scalar-relativistic MP2 predicts that the isolated neutral Si–Ta diatomic system (lowest electronic state found, head-on collision, vs. center-of-mass energy) (remark: not checked against measurements; lacks spin-orbit coupling, which matters here; less sure, as one determinant describes the pair poorly) has a distance of closest approach at 1 eV of 1.759 angstrom and a distance of closest approach at 3 eV of 1.684 angstrom.

scalar-relativistic PBE0 predicts that the isolated neutral F–Mn diatomic system (lowest electronic state found, head-on collision, vs. center-of-mass energy) (remark: not checked against measurements) has a distance of closest approach at 1000 eV of 0.3897 angstrom and a distance of closest approach at 3000 eV of 0.2424 angstrom.